With Boltzmann equation in the hybrid HSE06, with Te's mass set to 79, we obtain for AsCuGeTe (space group R3m, #160) (temperature: 300, mass of: Te, mass: 79.0) an average fractional linewidth Γ/ω at T = 300 K from the HSE06 phonon BTE with a fictitious mass for one atomic species of 1.25 %, a κ_C/(κ_P + κ_C) at T = 300 K (phonon BTE, HSE06, mass substitution on one element) of 0.50 %, a HSE06-BTE ratio of four-phonon to total scattering for heat-conducting modes at T = 300 K, with the mass of one atomic species altered of 10.7 % and a phonon mean free path at 50% cumulative lattice thermal conductivity at 300 K (BTE, HSE06, one element's mass changed) of 70.8 nm.
With Boltzmann equation in the hybrid HSE06, with Ge's mass set to 45, we obtain for Sc4Ge3 (space group I-43d) (temperature: 300, mass of: Ge, mass: 45.0) an average fractional linewidth Γ/ω at T = 300 K from the HSE06 phonon BTE with a fictitious mass for one atomic species of 0.74 %, a κ_C/(κ_P + κ_C) at T = 300 K (phonon BTE, HSE06, mass substitution on one element) of 7.02 %, a HSE06-BTE ratio of four-phonon to total scattering for heat-conducting modes at T = 300 K, with the mass of one atomic species altered of 5.4 % and a phonon mean free path at 50% cumulative lattice thermal conductivity at 300 K (BTE, HSE06, one element's mass changed) of 21.3 nm.
Calculations on manganese thiogallate (space group I-4, #82) (temperature: 300, mass of: Mn, mass: 200.6) with Boltzmann equation in the hybrid HSE06, with Mn's mass set to 200.6 yield an average fractional linewidth Γ/ω at T = 300 K from the HSE06 phonon BTE with a fictitious mass for one atomic species of 0.92 %, a κ_C/(κ_P + κ_C) at T = 300 K (phonon BTE, HSE06, mass substitution on one element) of 0.65 %, a HSE06-BTE ratio of four-phonon to total scattering for heat-conducting modes at T = 300 K, with the mass of one atomic species altered of 10.2 % and a phonon mean free path at 50% cumulative lattice thermal conductivity at 300 K (BTE, HSE06, one element's mass changed) of 151.3 nm.